First-principles data

rhombohedral Pt₅Ag₃ (space group R3̄m) by optB88-vdW => atomic volume 16 A^3/atom